{"formula": "Ba2InNbO6", "sg": "Fm-3m", "xc": "the study of doping limits (r2SCAN, against HSE06's band edges)", "n-type pinning energy below the CBM [eV]": 1.208, "E_pin(p-type) − E_VBM [eV]": 1.09}
{"formula": "BaAu2P4", "sg": "Fddd", "xc": "the study of doping limits (r2SCAN, against HSE06's band edges)", "n-type pinning energy below the CBM [eV]": -0.44}